DFT results

gas-phase reaction Nb(OMe)5 → NbH(OMe)4 + HCHO | transition-state theory on CCSD(T)//PBE0-D3(BJ) (remark: not checked against measurements; the saddle lies below the separated products) | base-10 logarithm of the high-pressure limiting rate constant (in s⁻¹) at 200 °C -8.0 | base-10 logarithm of the high-pressure limiting rate constant (in s⁻¹) at 300 °C -4.2 | base-10 logarithm of the high-pressure limiting rate constant (in s⁻¹) at 400 °C -1.6
gas-phase reaction BiH2Cl → BiH + HCl | transition-state theory on PBE0-D3(BJ)//ωB97M-V (remark: not checked against measurements; the products need a change of spin) | base-10 logarithm of the high-pressure limiting rate constant (in s⁻¹) at 200 °C -1.7 | base-10 logarithm of the high-pressure limiting rate constant (in s⁻¹) at 300 °C 1.0 | base-10 logarithm of the high-pressure limiting rate constant (in s⁻¹) at 400 °C 2.9